Calculated properties

NiGe(001) contact to Ge(001) with nitrogen substituted for germanium at the interface, 1.03×10¹⁴ atoms/cm² by HSE06 (remark: another sort of site lies lower; the Fermi level reaches a band edge; a coarse k-mesh; an idealized interface; the same calculation in r2SCAN failed its lab check) → change in electron barrier height upon doping -0.15 eV
H interstitial at the TiN/GaN interface with TiN(111) ∥ GaN(10-10), 0.76×10¹⁴ atoms/cm² by r2SCAN (remark: an idealized interface; this method failed its lab check on Si and Ge) → change in electron barrier height upon doping -0.02 eV
substitutional S on the N site at the HfN(111)/GaN(0001) interface, 0.71×10¹⁴ atoms/cm² by r2SCAN (remark: carriers limit the shift; includes band bending; an idealized interface; this method failed its lab check on Si and Ge) → change in electron barrier height upon doping -0.04 eV
platinum substitution for erbium at the Er3Si5(11-21)/Si(001) interface, 1.69×10¹⁴ atoms/cm² by HSE06 (remark: another sort of site lies lower; a coarse k-mesh; an idealized interface; the same calculation in r2SCAN failed its lab check) → change in electron barrier height upon doping 0.08 eV